1. Fd-3m Ca2Nb2O7(110) on Pm-3m BaSnO3(110): r2SCAN+rVV10 with HSE06 band edges ΔEv (Ca₂Nb₂O₇ relative to BaSnO₃) 1.52 eV, ΔEc (Ca₂Nb₂O₇ relative to BaSnO₃) 1.87 eV
2. CaAl₄O₇ (110)/Sr₂PdO₃ (001): r2SCAN+rVV10 with HSE06 band edges ΔEv (CaAl₄O₇ relative to Sr₂PdO₃) -1.93 eV, ΔEc (CaAl₄O₇ relative to Sr₂PdO₃) 1.92 eV